Simulation summary

m-HfO2, In on the Hf site adjacent to an O vacancy defect, O site with Hf coordination number 3 and average bond distance 2.08 Å, supercell moment 1 μB for charge 0, 0 μB for charge -1 by HISS (remark: one charge is never the lowest (negative U)) → configuration coordinate displacement ΔQ for the 0/-1 transition 6.98 amu^½ Å, maximum atomic displacement between charge states 0 and -1 0.62 Å